Formula	System	Theory	Remark	Isotropic hyperfine constant a of yttrium-89 [MHz]	Axial component b of the ⁸⁹Y hyperfine tensor (where A∥ = a + 2b) [MHz]
C-type yttrium oxide	H_{i}, charge 0, spin 1/2, about C3 symmetry, nucleus: Y with 6 O at 2.27 to 2.29 Å, 4.38 Å from the atom with the most spin, mean of 3 alike	PBEsol on HSE06 geometries	this charge is never the stable one; the isotropic part lacks core polarization	-3.95	-0.56